First-principles data

r2SCAN run on FeNiIr6 (P4/mmm) finished: mean Bader effective charge QB of Fe = 0.91 e, mean Bader effective charge QB of Ni = 0.44 e, mean Bader effective charge QB of Ir = -0.22 e
r2SCAN+rVV10 run on tetragonal BiY8Sb5 (I-4, #82) finished: mean Bader effective charge QB of Y = 1.48 e, mean Bader effective charge QB of Bi = -1.87 e, mean Bader effective charge QB of Sb = -2.00 e
r2SCAN run on Co2Si-type SnPd2 finished: mean Bader effective charge QB of Pd = -0.38 e, mean Bader effective charge QB of Sn = 0.76 e
r2SCAN run on YAg2Au8 (C2/m) finished: mean Bader effective charge QB of Y = 1.85 e, mean Bader effective charge QB of Ag = 0.25 e, mean Bader effective charge QB of Au = -0.29 e
r2SCAN run on rock-salt LaN finished: mean Bader effective charge QB of La = 1.81 e, mean Bader effective charge QB of N = -1.81 e
r2SCAN+rVV10 run on monoclinic C14H16CdCl4N2 (P21/c, #14) finished: mean Bader effective charge QB of N = -1.19 e, mean Bader effective charge QB of H = 0.23 e, mean Bader effective charge QB of Cd = 1.22 e, mean Bader effective charge QB of C = 0.02 e, mean Bader effective charge QB of Cl = -0.69 e
r2SCAN run on monoclinic Pt2Ir2Rh (C2/m, #12) finished: mean Bader effective charge QB of Rh = 0.20 e, mean Bader effective charge QB of Ir = 0.05 e, mean Bader effective charge QB of Pt = -0.15 e
r2SCAN+U run on monoclinic MnMgO2 (P21/m, #11) finished: mean Bader effective charge QB of Mg = 1.75 e, mean Bader effective charge QB of Mn = 1.47 e, mean Bader effective charge QB of O = -1.61 e
r2SCAN run on tetragonal CuFrF3 (I4/mcm, #140) finished: mean Bader effective charge QB of Fr = 0.94 e, mean Bader effective charge QB of Cu = 1.35 e, mean Bader effective charge QB of F = -0.76 e
r2SCAN run on tetragonal Zn9Ir2La (I41/amd, #141) finished: mean Bader effective charge QB of La = 1.52 e, mean Bader effective charge QB of Ir = -1.25 e, mean Bader effective charge QB of Zn = 0.11 e
r2SCAN+rVV10 run on trigonal NbHgKBr6 (P-31c, #163) finished: mean Bader effective charge QB of K = 0.87 e, mean Bader effective charge QB of Hg = 0.14 e, mean Bader effective charge QB of Nb = 2.13 e, mean Bader effective charge QB of Br = -0.52 e
r2SCAN run on hexagonal Zr5Si3Sb (P63/mcm, #193) finished: mean Bader effective charge QB of Zr = 1.22 e, mean Bader effective charge QB of Si = -1.69 e, mean Bader effective charge QB of Sb = -0.99 e
r2SCAN run on Ag2NiMn2S6 (C2/m) finished: mean Bader effective charge QB of Ag = 0.40 e, mean Bader effective charge QB of Ni = 0.86 e, mean Bader effective charge QB of Mn = 1.35 e, mean Bader effective charge QB of S = -0.73 e
r2SCAN run on rock-salt AgBr finished: mean Bader effective charge QB of Ag = 0.54 e, mean Bader effective charge QB of Br = -0.54 e
r2SCAN run on Ba5Zn5In (P-6m2) finished: mean Bader effective charge QB of Ba = 1.03 e, mean Bader effective charge QB of Zn = -0.61 e, mean Bader effective charge QB of In = -2.10 e
r2SCAN run on trigonal Cd2Cu2Sr3P4 (P-3m1, #164) finished: mean Bader effective charge QB of Sr = 1.44 e, mean Bader effective charge QB of Cu = -0.04 e, mean Bader effective charge QB of Cd = 0.55 e, mean Bader effective charge QB of P = -1.33 e